DFT results

When the point defect V(Co)⁰ (next to 5 Ga and 3 Mn) in Co3Ga2Mn (space group P-3m1) (pure-element reservoirs, 36-atom supercell) is calculated with PET-OMat-S (machine-learned potential), the defect formation enthalpy ΔHf is 0.8 eV.

We ran optB88-vdW on fluorite-type AuIn2 and found that its density of states within about 0.4 eV of the Fermi energy is 0.342 states/eV per atom.

When the point defect Sn(In) (site 2 of 3) in GaIn5N6 (space group P2) (1 out of 10) is calculated with r²SCAN, the a is 4.915 Å, the b is 4.914 Å, the c lattice constant is 7.829 Å, the mean distance between the dopant and its 4 nearest neighbours is 2.119 Å and the relative change in volume per atom is 0.626 %.

We ran HISS on the point defect Ni(Pd) in Pd3Pt5 (space group R-3m) (1 out of 12) (remark: doubtful) and found that its total magnetization of the cell is 17.35 μ_B.

We ran optPBE-vdW on CoRhW2 (space group P1) and found that its density of states within about 0.4 eV of the Fermi energy is 0.840 states/eV per atom.

When Co4IrRh2 (space group C2/m) is calculated with HSE12s, the calculated Eg is 0.0 eV.

When the point defect Ti(Ge)⁰ in GePdTi (space group P-6m2) (pure-element reservoirs, 36-atom supercell) is calculated with r²SCAN, the defect formation enthalpy ΔHf is 1.6 eV.

We ran LDA on the point defect Zn(Ag) in AgCr2S4 (space group I4_1/amd) (1 out of 4) (remark: doubtful: it includes the strain energy of another functional's geometry) and found that its energy of substitution is -1.4 eV.

We ran GGA-PBEsol on the (11-20) surface of SnHgS2 (space group P-3m1) (7.3 Å film) and found that its ionization potential is 4.4 eV.

We ran HSE on Zn substituting for Al in Ca3AuAl3Ge2 (space group P31m) (1 in 9) and found that its density of states within about 0.4 eV of the Fermi energy is 0.132 states/eV per atom.

We ran rVV10 on the point defect As(Te) in GaInSTe (space group P-6m2) (1 out of 8) and found that its energy of substitution is 0.6 eV.

We ran HSE on Ca3Ge6NiPd2Pt3 (space group F222) (remark: doubtful: it includes the strain energy of another functional's geometry) and found that its enthalpy of mixing ΔH_mix from the I-4m2 end members CaPtPdGe2 and CaPtNiGe2 is -7.942 meV per atom.